interfacial Na in the Cu(111)/bcc-Ta(110) coincidence-lattice supercell, most stable site, solute coverage 1 per 0.78 nm², surface-cell ratio 14:10, rotation angle 10.2°, Ta strain 3.1% and -2.7%
functional: r²SCAN
remark: an idealized interface, with no sites tried inside the Ta
minimum Na-Cu distance from the solute: 2.58 Å
Bader charge on the Na solute atom: 0.74 e
V$_{Vor}$(Na solute): 13.3 Å^3